DFT results

Calculations on the MoIr/GaAs(110) metal-semiconductor junction with r2SCAN with HSE06 band edges (remark: this method failed its lab check) yield an electron barrier of 0.45 eV and a hole barrier of 0.77 eV. With HSE06 hybrid DFT, we obtain for P_Si at the NiSi(212)/Si(001) interface (1.69×10¹⁴ atoms/cm²) (remark: a nearly equal site gives another shift; an idealized interface; the same calculation in r2SCAN failed its lab check) an electron barrier of 0.57 eV and a hole barrier of 0.58 eV.